DFT results

CuSn4 (space group P4/nbm) / r2SCAN meta-GGA / lattice constant a: 6.324 Å / lattice constant c: 6.042 Å / density: 7.399 g/cm³ / mean distance to the nearest neighbour: 2.786 Å / shortest distance between two atoms: 2.786 Å
VHf3NbC5 (space group Imm2), (010) surface, 9.0 Å film / r2SCAN+SOC / calculated band gap: 0.00 eV
Cd4S5Sn (space group I4/mmm), (110) face, 10.9 Å thick film / SOGGA / calculated band gap: 0.00 eV
N4Nb2VZr (space group Pmm2) / PET-OMAD-S (machine-learned potential) / formation energy: -1.42 eV/atom
Cl6PoRb2 (space group I4/m), substitutional Te on the Po site (Te_Po), 1 of 4 replaced / PET-MAD-S 1.6 (machine-learned potential) / substitution energy: 0.73 eV
BaFeMnP2 (space group I-4m2), (100) face, 7.6 Å thick film / HSE06 hybrid DFT (remark: doubtful: it includes the strain energy of another functional's geometry) / surface energy: 1.00 J/m2
CuO6Ta2 (space group P-1) / HSE06 hybrid DFT (remark: not the ground state; doubtful) / calculated widest gap near the Fermi level: 3.495 eV [experiment: CuO6Ta2 (phase not stated): band gap 2.4 eV (approximate)]
PtPd2Ag6 (space group C2/m), (100) surface, 16.9 Å film / r2SCAN meta-GGA / surface energy: 1.31 J/m2
Rh2TaZn (space group I4/mmm), (100) face, 8.1 Å thick film / WC / density of states within about 0.2 eV of the Fermi level: 0.780 states/eV per atom
Cr4ZnC2P (space group P-6m2), Al substituting for Zn, 1 in 4 / HSE12 / density of states within about 0.4 eV of the Fermi level: 0.208 states/eV per atom / spin polarisation near the Fermi level: -15.54 % / net spin moment of the cell: 43.31 μB / largest spin moment on one atom: 2.783 μB
TiNbRuAl5 (space group P4/mmm) / SOGGA / density of states within about 0.4 eV of the Fermi level: 0.646 states/eV per atom
CoGeSc (space group P-62m) / r2SCAN meta-GGA / bulk modulus: 141 GPa
AgMo3 (space group Cmmm), (010) face, 4.3 Å thick film / r2SCAN meta-GGA / surface energy: 2.06 J/m2
BiSb2ScSe6, neutral vacancy on the Sb sublattice (V_Sb) (6-fold site) in a sheet, 20-atom cell, chemical potentials of the pure elements / r2SCAN meta-GGA / formation energy: 2.50 eV
Pb3Sn2Se2Te3 (space group C2/m) / r2SCAN meta-GGA / volume: 31.6 Å³/atom
Fe3Pd2 (space group P4/mmm), substitutional Pt on the Pd site (Pt_Pd) (site 2 of 2), 12.5% Pt doping / DFT (PBEsol) / density of states within about 0.4 eV of the Fermi level: 0.861 states/eV per atom / spin polarisation near the Fermi level: -39.38 % / net spin moment of the cell: 36.36 μB / largest spin moment on one atom: 3.007 μB